DFT results

SiO2 in the amorphous state, one Ar atom, at the migration bottleneck of one glass model, inside a ring with 9 Si and 9 O members, centred 2.18 Å from the nearest atom before gas insertion, tightest contact 2.61 Å from guest Ar to host O; r²SCAN on r²SCAN+rVV10 geometries (remark: not checked against measurements; a learned potential made the glass); barrier to permeation (highest point of the easiest path through the glass, relative to the free gas) 1.39 eV; barrier to diffusion (highest point of the easiest path through the glass, relative to the lowest site) 1.49 eV